Calculated properties

hexagonal indium manganite (P6_3cm) by r2SCAN+U → effective density of valence states at 300 K 6.1e+20 per cm³, distance to the next valence band of its spin 0.00 eV, distance to the valence top of the other spin 0.49 eV